Task: estimate the SevenNet-0 (machine-learned potential) result for RuCo2PtAl4 (space group Cmmm) (-1% biaxial strain in the (001) plane).
Answer: strain energy 1.364 meV atom⁻¹ and direction-averaged in-plane stress σ$_{ip}$ (positive for tension) -1.653 GPa

Q: What does DFT (PBEsol) give for InAlPSb (space group Pmm2) (-1.2% uniaxial strain along [001])?
A: The strain energy is 0.648 meV atom⁻¹ and the uniaxial normal stress (compression negative) is -0.623 GPa.

Q: What does DFT (PBE) give for CoPt$_{3}$Ge$_{4}$ (space group Pm) (+0.75% biaxial strain in the (001) plane)?
A: The strain energy is 1.163 meV atom⁻¹ and the direction-averaged in-plane stress σ$_{ip}$ (positive for tension) is 1.709 GPa.

Q: What does DFT (PBEsol) give for ordered Sc$_{0.5}$Al$_{0.5}$N (space group C2/m) (+1.6% biaxial strain in the (010) plane, other dimensions held)?
A: The strain energy is 8.510 meV atom⁻¹ and the direction-averaged in-plane stress σ$_{ip}$ (positive for tension) is 8.389 GPa.